- dissociation of adsorbed NH3 into adsorbed NH2 and H on CH2CHCHCH2-precovered Ru(0001) (2.0 CH2CHCHCH2 per nm²), periodic surface cell of 1.02 square nanometres: r2SCAN+rVV10//rev-vdW-DF2 (remark: the same calculation in rev-vdW-DF2 missed its lab check on clean surfaces' barriers; any barrier to entering the layer is left out) transition-state energy relative to the gas-phase reactant 0.22 eV
- MoOCl4(a) → MoCl4(a) + O(a) on the Mo(110) surface with a preadsorbed chlorine density of 5.3 atoms/nm², periodic surface cell of 1.12 square nanometres: optB88-vdW//rev-vdW-DF2 (remark: the same calculation in rev-vdW-DF2 missed its lab check on clean surfaces' barriers; the saddle has no imaginary mode on a rigid slab; the layer rearranges into a higher form than its reference, and a lower one may exist; the barrier may be too low, as DFT didn't follow the whole path) transition-state energy relative to the gas-phase reactant -4.03 eV, TS energy shift, covered minus clean surface, gas-referenced 1.83 eV